cubic Y2O3 (Ia-3), Fe on Y's site, charge -1, spin 2, on the Y site with 6 O at a mean 2.28 Å, about Ci symmetry by PBEsol on HSE06 geometries -> total spin-up minus spin-down population of the Fe atoms 3.64 electrons, total spin-up minus spin-down population of the O atoms 0.34 electrons, total spin-up minus spin-down population of the Y atoms 0.02 electrons
wurtzite gallium mononitride, complex formed by Fe on the Ga site and In on the Ga site (Fe$_{\mathrm{Ga}}$–In$_{\mathrm{Ga}}$), q = 0, S = 5/2, approximate Cs symmetry by r2SCAN on HSE06 geometries -> total spin-up minus spin-down population of the Fe atoms 3.99 electrons, total spin-up minus spin-down population of the Ga atoms 0.12 electrons, total spin-up minus spin-down population of the In atoms 0.01 electrons, total spin-up minus spin-down population of the N atoms 0.88 electrons
diamond-cubic Ge (Fd-3m), interstitial Fe, at the measured lattice, charge +1, spin 3/2, about C3v symmetry by r2SCAN on HSE06 geometries -> total spin-up minus spin-down population of the Fe atoms 2.77 electrons, total spin-up minus spin-down population of the Ge atoms 0.23 electrons